According to PBEsol, Si2 Ta1 (P3_112) has a density of states within about 0.4 eV of the Fermi energy of 0.307 states/eV per atom. At the PET-OMat-S (machine-learned potential) level, ordered In0.2Ga0.8As0.6Sb0.4 (Imm2) shows a V/N of 27 Å³/atom. At the PBEsol level, ordered YGa0.5Al0.5N2 (Cm) shows a calculated minimum direct energy gap of 1.386 eV. According to PBE, an aluminum dopant on a tin site (Al_Sn) in half-Heusler ZrPdSn (1-in-8 replacement) has a substitution energy E_sub of 0.8 eV. At the HSE06@PBE level, a sheet of HfSSe (P2/m) (1 layer) shows an electron affinity (EA) of 4.8 eV. According to PBE+D3(BJ), the (11-20) surface of In2CTe (R3m) (4.0 Å film) has a calculated minimum direct energy gap of 1.250 eV. At the LDA level, Ge1 O2 (I4/mmm) shows a theoretical density of 4.615 g/cm3, a mean distance to the closest neighbouring atom of 1.750 angstrom, a unit-cell edge length a of 10.02 angstrom, a c of 2.998 angstrom and an average distance between Ge and its 4 nearest neighbours of 1.755 angstrom. In experiments on Ge1 O2 (phase not stated), the density is 4.28 g/cm³. At the rVV10 level, the (110) surface of HfZrN2 (P4/mmm) (6.8 Å film) shows a density of states within about 0.2 eV of the Fermi energy of 0.391 states/eV per atom. According to PET-OMat-S (machine-learned potential), HfPdBi (I4mm) has a bulk modulus B_0 of 86 GPa. At the PBEsol level, Co1 Fe1 Ni1 Pt1 (R3m) (remark: doubtful: it includes the strain energy of another functional's geometry) shows a ΔE_mix vs. R3m FeCo2Ni and R3m FePt2Ni of 51.65 meV per atom. At the vdW-DF2 level, an aluminum dopant on a zinc site (Al_Zn) in CsCl-type LaZn (Pm-3m) (1-in-16 replacement) shows a density of states within about 0.4 eV of the Fermi energy of 0.933 states/eV per atom. At the r2SCAN level, a neutral Hf interstitial in HfTiO4 (Pmc21) (24-atom cell) shows a maximum host-atom displacement of 0.837 angstrom. At the PBEsol level, a neutral niobium vacancy (V_Nb) in C1 Nb2 (P-3m1) (27-atom supercell at -1% (0001) epitaxial strain) shows an average nearest-neighbor outward relaxation at the defect site of 0.054 angstrom and a maximum host-atom displacement of 0.056 angstrom. At the PBEsol level, a tin dopant on a germanium site (Sn_Ge) (next to 4 Ge) in ordered Si0.5Ge0.5 (R-3m) (1-in-16 replacement) shows a substitution energy E_sub of 0.5 eV. At the HSE06@PBE level, α-MgSO4 shows a calculated energy band gap of 7.8 eV. According to SevenNet-0 (machine-learned potential), the (100) Br1 Sb1 Sr1 surface (Fdd2) (4.9 Å thick film) (remark: doubtful: the cells may differ in a second way, such as a distortion that only some of them made, so their differences needn't come from the stated change) has a surface formation energy of -0.1 J/m2. At the PBEsol level, the (100) As2 Mo1 surface (I4/mmm) (6.7 Å thick film) shows a work function of 4.5 eV. At the PBE level, Co3 Fe2 Pt1 (Pmm2) shows a density of states within about 0.4 eV of the Fermi energy of 1.117 states/eV per atom, a spin polarization near the Fermi level of -45.53 % and a highest spin moment of any atom of 2.641 Bohr magnetons. According to PBEsol, a sulfur dopant on a chlorine site (S_Cl) in Cl2 Cr1 H12 I1 N4 (C2/m) (1-in-4 replacement) has a unit-cell edge length a of 8.762 angstrom, a cell length b of 7.894 angstrom, a c of 8.067 angstrom, an average nearest-neighbor distance at the 3-coordinate dopant site of 2.217 angstrom and a change in average atomic volume of -1.247 %. At the PBE level, the (110) Si4 Ta1 Ti1 surface (F222) (6.3 Å thick film) shows a mean distance to the closest neighbouring atom of 2.458 angstrom, a slab thickness between the outermost nuclei of 5.642 angstrom and a minimum interatomic distance of 2.388 angstrom. At the PET-OMat-S (machine-learned potential) level, Ge1 Ni1 Si1 (F-43m) shows a V/N of 15 Å³/atom. According to PBE, a phosphorus dopant on a silicon site (P_Si) (site 4 of 6) in ordered Ge0.4Si0.6 (Cm) (1-in-18 replacement) has a substitution energy E_sub of 0.4 eV. At the r2SCAN level, a neutral Bi vacancy (site 1 of 2) in CaCdBi4O12 (Pm) (36-atom cell) shows a calculated occupied-unoccupied gap of 0.129 eV. At the PW91 level, a sheet of GeSe shows an electron affinity (EA) of 3.6 eV.